When the Ir vacancy on Ir/Si-terminated MnP-type IrSi(010) (ideal cut) is calculated with r²SCAN + transition-state theory with r²SCAN vibrations (remark: this method missed its lab check on pure metals' adatoms; the perfect crystal would probably distort at 0 K; a lower path may exist; this ideal face wouldn't be stable in equilibrium; the crystal distorts easily, so it may depend on the cell; may not be converged with the cell's size), the log10 of the surface mass-transport diffusivity δD in cm³/s at 100 °C (across [100], stoichiometric crystal) is -54.3, the log10 of the surface mass-transport diffusivity δD in cm³/s at 300 °C (across [100], stoichiometric crystal) is -38.9 and the log10 of the surface mass-transport diffusivity δD in cm³/s at 400 °C (across [100], stoichiometric crystal) is -34.6.